First-principles data

BaCaMg (space group I4mm) by PBEsol => E<sub>f</sub> 0.0 eV atom⁻¹
NbOIBr2 (space group C2) by SevenNet-l3i5+D3(BJ) (machine-learned potential) => E<sub>f</sub> -1.4 eV atom⁻¹